{"formula": "Fe2Pt5Ni3", "sg": "C2/m", "xc": "GGA-PBEsol", "crystal density [g/cm3]": 16.06, "⟨d_NN⟩ [Å]": 2.614, "lattice parameter a [Å]": 8.164, "unit-cell edge length b [Å]": 3.803, "lattice parameter c [Å]": 8.421, "interaxial angle β in the conventional cell [degrees]": 92.38}
{"formula": "Ba2AuAs", "sg": "Immm", "xc": "r²SCAN", "crystal density [g/cm3]": 7.150, "⟨d_NN⟩ [Å]": 3.454, "mean nearest-neighbour (NN) distance of arsenic for a coordination number of 8 [Å]": 3.454}
{"formula": "Cs6P2Se5S", "sg": "Cm", "xc": "HSE", "crystal density [g/cm3]": 3.948, "⟨d_NN⟩ [Å]": 2.798, "lattice parameter a [Å]": 11.48, "unit-cell edge length b [Å]": 11.45, "lattice parameter c [Å]": 8.232, "interaxial angle β in the conventional cell [degrees]": 91.64}
{"formula": "TaNb3Sn8", "sg": "P422", "xc": "r²SCAN", "crystal density [g/cm3]": 8.698, "⟨d_NN⟩ [Å]": 2.899, "lattice parameter a [Å]": 6.947, "lattice parameter c [Å]": 5.575, "mean nearest-neighbour (NN) distance of tantalum for a coordination number of 10 [Å]": 2.921, "mean nearest-neighbour (NN) distance of niobium for a coordination number of 10 [Å]": 2.925}
{"formula": "VZnCd₂Ga₃", "sg": "C2/m", "xc": "r²SCAN", "crystal density [g/cm3]": 7.384, "⟨d_NN⟩ [Å]": 2.691, "lattice parameter a [Å]": 9.232, "unit-cell edge length b [Å]": 5.534, "lattice parameter c [Å]": 5.733, "interaxial angle β in the conventional cell [degrees]": 122.3}
{"formula": "LaAlNb2O8", "sg": "P2", "xc": "HSE", "crystal density [g/cm3]": 5.537, "⟨d_NN⟩ [Å]": 1.926, "lattice parameter a [Å]": 4.943, "unit-cell edge length b [Å]": 5.667, "lattice parameter c [Å]": 5.140, "interaxial angle β in the conventional cell [degrees]": 92.41}
{"formula": "In4HfTiSe6", "sg": "Pm", "xc": "rev-vdW-DF2", "crystal density [g/cm3]": 6.130, "⟨d_NN⟩ [Å]": 2.737, "lattice parameter a [Å]": 7.972, "unit-cell edge length b [Å]": 3.804, "lattice parameter c [Å]": 10.45, "interaxial angle β in the conventional cell [degrees]": 97.44}
{"formula": "Co6Ga4SnGe3", "sg": "C2", "xc": "r²SCAN", "crystal density [g/cm3]": 8.610, "⟨d_NN⟩ [Å]": 2.395, "lattice parameter a [Å]": 5.676, "unit-cell edge length b [Å]": 11.61, "lattice parameter c [Å]": 5.673, "interaxial angle β in the conventional cell [degrees]": 90.36}
{"formula": "Sr₂Bi₂Cu₂S₄TeSe", "sg": "Amm2", "xc": "r²SCAN", "crystal density [g/cm3]": 5.755, "⟨d_NN⟩ [Å]": 2.589, "lattice parameter a [Å]": 11.01, "unit-cell edge length b [Å]": 4.078, "lattice parameter c [Å]": 13.56, "mean nearest-neighbour (NN) distance of selenium for a coordination number of 2 [Å]": 2.572}
{"formula": "MgHfPt₂As₂", "sg": "I4̄2d", "xc": "r²SCAN", "crystal density [g/cm3]": 10.78, "⟨d_NN⟩ [Å]": 2.637, "lattice parameter a [Å]": 6.104, "lattice parameter c [Å]": 12.28, "mean nearest-neighbour (NN) distance of arsenic for a coordination number of 10 [Å]": 2.895}
{"formula": "CoRhNi₄Si₆", "sg": "I4/mmm", "xc": "r²SCAN", "crystal density [g/cm3]": 6.978, "⟨d_NN⟩ [Å]": 2.427, "lattice parameter a [Å]": 4.024, "lattice parameter c [Å]": 16.61, "mean nearest-neighbour (NN) distance of cobalt for a coordination number of 8 [Å]": 2.470, "mean nearest-neighbour (NN) distance of rhodium for a coordination number of 8 [Å]": 2.470}
{"formula": "CoPd₈", "sg": "I4/mmm", "xc": "GGA-PBEsol", "crystal density [g/cm3]": 11.84, "⟨d_NN⟩ [Å]": 2.678, "lattice parameter a [Å]": 8.168, "lattice parameter c [Å]": 3.828, "mean nearest-neighbour (NN) distance of palladium for a coordination number of 12 [Å]": 2.721}